Q: What does r²SCAN+D3(BJ) give for trigonal Sn3S5Se (space group P31m) ((0001)-plane biaxial strain: -1.5%)?
A: The strain normal to the (0001) plane is 1.126 %.

Q: What does DFT-PBEsol give for rhombohedral ScInGa2N4 (space group R-3m) ((0001)-plane biaxial strain: +1.2%)?
A: The strain normal to the (0001) plane is -0.563 %.